r2SCAN predicts that orthorhombic Eu2LuBe2Si4 in Amm2 has an atomic volume of 18.7 Å^3/atom.